{"formula": "amorphous InGaZnO4 with 6.9 OH per nm²", "case": "O atom (in ClMoO2; bonded to Mo; accepting an H bond from O; one of 2 alike) of the adsorbed product of the step O-H* + MoO2Cl2 → O-MoO2Cl* + HCl, coverage 0.86 per nm²", "xc": "PBEsol ΔSCF on r2SCAN+rVV10 geometries", "remark": "not checked against measurements; one small patch, and a learned potential made the glass; the surface is metastable, as it has a lower form; the product may have lower forms; less sure, as electrons probably drifted into a level that the hole pulls down", "O 1s binding energy minus that of O bonded to Mo in gaseous MoO2Cl2 [eV]": -2.56}